RuAl (space group #221), randomly placed Ar atoms on Ru sites, Ru-site fraction 6%, overall site fraction 2.8/100 by GGA-PBEsol → density 7.64 g/cm³, volume change from the perfect crystal with as many sites (uncertain by 0.5 points or more) 2.6 %